Simulation summary

4H-silicon carbide, fluorine at the carbon position (F(C)), 4H polytype, charge +2, spin 1/2, on the quasi-cubic site of C, about Cs symmetry, nucleus: C with 4 Si at 1.87 to 1.89 Å, 4.55 Å from the atom with the most spin, mean of 2 alike; hybrid DFT (HSE06) (remark: this charge is never the stable one); ¹³C hyperfine A-tensor eigenvalue closest to zero 16.6 MHz; intermediate-magnitude principal value of the ¹³C hyperfine tensor 16.8 MHz; principal ¹³C hyperfine coupling constant of largest magnitude 18.3 MHz; part of the ¹³C hyperfine constant a_iso due to core-electron spin polarization -0.07 MHz
C (Fd-3m), F on C's site, charge -1, spin 1, about C3v symmetry, nucleus: C with 4 C at 1.53 to 1.55 Å, 2.34 Å from the atom with the most spin, mean of 6 alike; hybrid DFT (HSE06); ¹³C hyperfine A-tensor eigenvalue closest to zero 12.7 MHz; intermediate-magnitude principal value of the ¹³C hyperfine tensor 12.9 MHz; principal ¹³C hyperfine coupling constant of largest magnitude 17.5 MHz; part of the ¹³C hyperfine constant a_iso due to core-electron spin polarization -1.23 MHz